Simulation summary

Calculations on La,P-codoped polar orthorhombic Hf0.5Zr0.5O2 (Pca2₁) with 6.25% La and 6.25% P on the cation sites (relaxed lattice parameters and positions (zero stress), one Hf14Zr14La2P2O64 SQS, no configurational averaging) with r2SCAN+rVV10 (remark: the polar phase is strongly distorted; a more distorted form of the stress-free polar phase is lower) yield an average first-shell bond length of Hf of 2.115 Å.
Calculations on perovskite-type BaTiO3 in which strontium replaces 4 of the barium atoms and hafnium replaces 4 of the titanium atoms in 8 formula units (single quasirandom supercell with P1 symmetry at zero stress) with r2SCAN+rVV10 (remark: not checked against measurements) yield an average bond length d_av of Hf of 2.065 Å, a shortest Hf bond length of 2.022 Å, a Hf effective coordination number of 6, a maximum atomic displacement of Hf relative to its ideal position of 0.05 Å and a maximum atomic displacement of O relative to its ideal position of 0.38 Å.
Calculations on the 180° ferroelectric domain wall parallel to (010) in the polar orthorhombic (Pca2_1) phase of HfO2 (wall of local Pbca symmetry, tetragonal pattern inverted, polar layers in registry, transverse strain -1.5% (a) and 0% (b)) with r2SCAN+rVV10 yield an average bond distance around Hf in the transition state of domain-wall migration of 2.162 Å.
Calculations on perovskite-type CaTiO3 in which strontium replaces 4 of the calcium atoms and hafnium replaces 4 of the titanium atoms in 8 formula units (single quasirandom supercell with P1 symmetry at zero stress) with r2SCAN+rVV10 (remark: not checked against measurements) yield an average bond length d_av of Hf of 2.061 Å, a shortest Hf bond length of 2.004 Å, a Hf effective coordination number of 5.9, a maximum atomic displacement of Hf relative to its ideal position of 0.11 Å and a maximum atomic displacement of O relative to its ideal position of 0.62 Å.